First-principles data

Crystal  Symmetry  Theory  Result
Na4Mn3CrSe8  R-3m  r²SCAN  quadrupole coupling size (Cr) 1.91 MHz; highest NQR line (Cr) 0.956 MHz
PuHgInSb  Pmmm  r2SCAN+rVV10  quadrupole coupling size (Sb) 453 MHz; highest NQR line (Sb) 134 MHz
TiNi5Ga2  I4/mmm  r²SCAN  quadrupole coupling size (Ga) 16.5 MHz; highest NQR line (Ga) 8.24 MHz
BaPdAuIn2  P4/nmm  r²SCAN  quadrupole coupling size (Pd) 126 MHz; highest NQR line (Pd) 37.7 MHz
CsK2Mn3(P2O7)2Cl  P2/c  r2SCAN+U  quadrupole coupling size (K) 2.49 MHz; highest NQR line (K) 1.35 MHz; field gradient Vzz (Cl) 6.79 ×10²¹ V/m²; field gradient's asymmetry (Cl) 0.21; quadrupole coupling size (Cl) 13.4 MHz; highest NQR line (Cl) 6.75 MHz
Sr2Rh4GaSn3  P-4m2  r²SCAN  quadrupole coupling size (Ga) 1.55 MHz; highest NQR line (Ga) 0.773 MHz
MgPd2Sb  P63/mmc  r²SCAN  quadrupole coupling size (Pd) 45.3 MHz; highest NQR line (Pd) 13.6 MHz; field gradient Vzz (Sb) -7.19 ×10²¹ V/m²; field gradient's asymmetry (Sb) 0.00; quadrupole coupling size (Sb) 94.4 MHz; highest NQR line (Sb) 28.3 MHz
CaMnF5  C2/c  r2SCAN+U  quadrupole coupling size (Mn) 54.7 MHz; highest NQR line (Mn) 15.2 MHz